Simulation summary

## AgGa₂ZrO₆ in P2₁/m, monoclinic
r²SCAN results
V/N: 11.8 Å3/atom

## U₂Co₂Al in P4/mbm, tetragonal
r²SCAN results
V/N: 17.2 Å3/atom

## CaFeAs₂ in P2₁/m, monoclinic
r²SCAN results
V/N: 20.1 Å3/atom

## NbInSn in Cmce, orthorhombic
r²SCAN results
V/N: 23.1 Å3/atom

## Y₄Co₉Ni₄Cu₄Al₃ in P6/mmm, hexagonal
r²SCAN results
V/N: 14.3 Å3/atom

## MnCoGa₆ in Cmmm, orthorhombic
r²SCAN results
V/N: 15.9 Å3/atom

## Rb₂K₂ZrPo₄ in I4₁/acd, tetragonal
r²SCAN results
V/N: 47.5 Å3/atom

## Ba₃B₂ in I4/mmm, tetragonal
r²SCAN results
V/N: 41.2 Å3/atom